## α-gallium(III) oxide (R-3c), interstitial Si (Siᵢ), charge state +4, free-carrier scattering neglected, defect concentration 1 × 10²⁰ cm⁻³, directionally averaged
PBEsol (partly with r2SCAN force constants) + T-matrix and Boltzmann transport results
remark: the same calculation in r2SCAN missed its lab check on dopants that give free carriers; the defect's scattering is probably a little low
κ_L (300 K, boundary MFP 20 nm): 4.50 W/m-K
κ_L (300 K, boundary MFP 100 nm): 6.33 W/m-K
κ_L (300 K, boundary MFP 1000 nm): 9.01 W/m-K

## 4H-silicon carbide, substitutional Ba on the C site (Ba_C), 4H phase, h site of the C sublattice, +2 charge state, spin moment 2 μ_B, excluding scattering by free carriers, isotropic average
r2SCAN + T-matrix and Boltzmann transport results
remark: this method missed its lab check on dopants that give free carriers; the defect's scattering is probably a little low; leaves out scattering by the defect's spin or reorientation
κ_lat(300 K) at a defect concentration of 1×10¹⁷ cm⁻³: 425 W/m-K
phonon thermal conductivity at 300 K and a defect density of 1 × 10¹⁸ cm⁻³: 404 W/m-K
phononic thermal conductivity at 300 K with 1 × 10¹⁹ defects per cubic centimetre: 311 W/m-K
k_ph (300 K, defect conc. 1e20 cm⁻³): 130 W/m-K